DFT results

DFT-r2SCAN gives Y3Rh8Zn [R3m] a real relative permittivity (n² − k²) at 633 nm of -12 and a dielectric loss factor ε″ at 633 nm wavelength of 30. r²SCAN+rVV10 predicts that BaCaInN [Cmcm, #63] has a real relative permittivity (n² − k²) at 633 nm of 11 and a dielectric loss factor ε″ at 633 nm wavelength of 8.8. r²SCAN+rVV10 gives Th<sub>4</sub>Si<sub>2</sub>AsSe [I4/mmm, #139] a real relative permittivity (n² − k²) at 633 nm of 5.6 and a dielectric loss factor ε″ at 633 nm wavelength of 12. DFT-r2SCAN predicts that Zr<sub>4</sub>MnFe<sub>3</sub> [P4/mmm, #123] has a real relative permittivity (n² − k²) at 633 nm of 1.7 and a dielectric loss factor ε″ at 633 nm wavelength of 16. DFT-r2SCAN gives La<sub>2</sub>Ni<sub>4</sub>PdSi<sub>3</sub> [P-4m2, #115] a real relative permittivity (n² − k²) at 633 nm of -4.3 and a dielectric loss factor ε″ at 633 nm wavelength of 18. DFT-r2SCAN predicts that HoAl<sub>3</sub> [R-3m, #166] has a real relative permittivity (n² − k²) at 633 nm of -0.27 and a dielectric loss factor ε″ at 633 nm wavelength of 33. r²SCAN+U gives Cu<sub>3</sub>MnO<sub>6</sub> [Cmmm, #65] a real relative permittivity (n² − k²) at 633 nm of 6.6 and a dielectric loss factor ε″ at 633 nm wavelength of 11. r²SCAN+rVV10 predicts that SmAuSb2 [P4/nmm] has a real relative permittivity (n² − k²) at 633 nm of 5.5 and a dielectric loss factor ε″ at 633 nm wavelength of 24. r²SCAN+U gives Cu3ZnCo4O12 [Im-3] a real relative permittivity (n² − k²) at 633 nm of 12 and a dielectric loss factor ε″ at 633 nm wavelength of 5.2. DFT-r2SCAN gives Mg<sub>2</sub>Al<sub>3</sub> [R-3m, #166] a real relative permittivity (n² − k²) at 633 nm of -39 and a dielectric loss factor ε″ at 633 nm wavelength of 19. DFT-r2SCAN gives Li<sub>2</sub>ScHfPd<sub>2</sub>In<sub>2</sub> [P-4m2, #115] a real relative permittivity (n² − k²) at 633 nm of 9.0 and a dielectric loss factor ε″ at 633 nm wavelength of 23. DFT-r2SCAN gives La<sub>2</sub>Mg<sub>4</sub>IrPd [Amm2, #38] a real relative permittivity (n² − k²) at 633 nm of -3.4 and a dielectric loss factor ε″ at 633 nm wavelength of 19. DFT-r2SCAN gives MgPt<sub>2</sub>Zn [I4/mmm, #139] a real relative permittivity (n² − k²) at 633 nm of -6.9 and a dielectric loss factor ε″ at 633 nm wavelength of 16. DFT-r2SCAN predicts that KAuIn3 [I4mm] has a real relative permittivity (n² − k²) at 633 nm of -9.2 and a dielectric loss factor ε″ at 633 nm wavelength of 14. DFT-r2SCAN gives CaZrFe<sub>4</sub>Si<sub>4</sub> [P4/mmm, #123] a real relative permittivity (n² − k²) at 633 nm of -0.22 and a dielectric loss factor ε″ at 633 nm wavelength of 16. DFT-r2SCAN predicts that Ta<sub>2</sub>Tc [I4/mmm, #139] has a real relative permittivity (n² − k²) at 633 nm of 15 and a dielectric loss factor ε″ at 633 nm wavelength of 31.